SiF* → F* + Si* on Mo(110) by non-spin-polarized r2SCAN+rVV10//rev-vdW-DF2 in VASP (remark: the same calculation in rev-vdW-DF2 missed its lab check; these minima needn't be the lowest) -> forward activation energy from the local minimum immediately preceding the transition state 1.188 eV, intrinsic reverse barrier from the local minimum adjoining the transition state on the product side 1.029 eV
clean (110)-oriented GaAs surface, N atom (bonded to 2 C, and to Ga of the surface) of intact adsorbed pyridine, θ = 0.74 nm⁻² by r2SCAN+rVV10 -> bond distance R(N–C) 1.34 Å, N–Ga bond length to the surface 2.09 Å, height above the topmost non-hydrogen atom of the adsorbate-free surface 1.4 Å
a-SiO2 (4.1 OH/nm²), reaction [C6H4N3]* + Ru(EtCp)2 → EtCp* + [C6H4N3]Ru(EtCp) (Ru(EtCp)2 = bis(ethylcyclopentadienyl)ruthenium) at a full inhibitor layer of benzotriazole (bound by benzotriazole + OH* → C6H4N3* + H2O; 2.1 per nm²), less one molecule per cell,, slab cell with a surface area of 1.45 nm² by r2SCAN+rVV10 (remark: not checked against measurements; one patch of a glass that a learned potential made; the reference layer relaxed to a lower form; the separated products may be too high; the slab has a lower form) -> reaction energy from the separated reactants to the separated products 2.76 eV
Zr3Hg (Pm-3n), r2SCAN structure by PBEsol + Boltzmann transport with a constant mean free path (remark: the same calculation in r2SCAN missed its lab check) -> 295 K ordinary Hall coeff. (low field, − for electrons, + for holes) 5.39 ×10⁻¹⁰ m³/C
wurtzite AlN (P63mc), interstitial Ga, in the lowest form on its migration path by HSE06 (remark: a rival form or path lies close; not checked against measurements) -> lowest eigenvalue of the elastic dipole tensor in charge state +3, with the Fermi level at the VBM (positive for lattice expansion) 4.6 eV, middle of the three eigenvalues of the elastic dipole P, charge state q = +3, Fermi level pinned at the VBM, P > 0 for expansion 7.0 eV, largest principal value of the elastic dipole tensor in charge state +3 with the Fermi level at the VBM (positive for lattice expansion) 29.6 eV
bare RuAl(110) following oxygen adsorption, 12.0 × 10¹⁴ cm⁻² O added, removal of one surface atom as AlO(g), A = 1.00 nm² per surface cell by rev-vdW-DF2//r2SCAN+rVV10 (remark: not checked against measurements; a rebuilt layer, which a real surface needn't reach; an upper bound; r2SCAN+rVV10's magnetism here may be an artefact; this coverage is unstable against its neighbours, or a lower structure was missed) -> removal energy of the most easily removed site found, with surface species providing any ligands 7.73 eV
second transition state in the aqueous cleavage of the Si-H bond of Si(BH3⁻)(SiH3)(OH)-H (a cluster model of silicon with boron) by OH⁻, 3 further explicit waters, etchant at 1 mol/L, associative path; at this point: Si-H breaks by B3LYP-D4/C-PCM (remark: continuum solvation is poor at so high a charge) -> Si–H(leaving group) distance 2.151 Å, imaginary frequency magnitude 232 cm^-1
a-HfO2 (6.7 OH/nm²), reaction [C6H5S]* + Hf(NMe2)4 → NMe2* + [C6H5S]Hf(NMe2)3 (Hf(NMe2)4 = tetrakis(dimethylamido)hafnium) at a full inhibitor layer of benzenethiol (bound by PhSH + OH* → C6H5S* + H2O; 4.2 per nm²), A = 1.19 nm², P = 10 Pa by transition-state theory on ωB97M-V//r2SCAN+rVV10 (remark: not checked against measurements; from a constrained structure, not a true saddle; one patch of a glass that a learned potential made; with estimated vibrations) -> log10 of the net rate per site in s⁻¹ at 150 °C, ignoring competing reactions -25.0, log10 of the net rate per site in s⁻¹ at 250 °C, ignoring competing reactions -21.7, log10 of the net rate per site in s⁻¹ at 350 °C, ignoring competing reactions -19.4